DFT results

GW (G₀W₀@PBE) gives LiF2H [R-3m] a calculated smallest valence-to-conduction band gap at the same k-point of 12.49 eV. HSE06 predicts that trigonal InAl3P2As2 [P3m1] (on the lattice of GaAl3P2As2) has a calculated smallest valence-to-conduction band gap at the same k-point of 1.798 eV. HSE06 predicts that CdZnO2 [P3m1] (+1% biaxial strain in the (0001) plane) has a calculated smallest valence-to-conduction band gap at the same k-point of 1.490 eV. HSE06 gives monoclinic HfSnF8 [P2] a calculated smallest valence-to-conduction band gap at the same k-point of 6.260 eV.